Calculated properties

r2SCAN+D3(BJ) gives tetragonal silver aluminum selenide in P$\bar{4}$m2 (-1.5% biaxial strain in the (001) plane) an E$_{strained}$ − E$_{unstrained}$ of 2.396 meV per atom and a ⟨σ$_{∥}$⟩ (tension positive) of -1.044 GPa.

r²SCAN gives tetragonal YO$_{2}$ in P4$_{2}$/mnm a power reflection coefficient at 589 nm of 61.45 %, an index of refraction n for 589 nm light of 0.341, an imaginary refractive index (589 nm) of 1.318, an index of refraction n for 193 nm light of 2.020 and an imaginary refractive index (193 nm) of 0.035.

rVV10 gives monoclinic C$_{2}$H$_{12}$Tl$_{2}$N$_{2}$ in P2$_{1}$/c a reciprocal of the direction-averaged inverse hole effective mass of 1.595 m_0.

BEEF-vdW predicts that cubic TiCu$_{5}$ in F$\bar{4}$3m has an atomic volume of 13.3 Å³ per atom.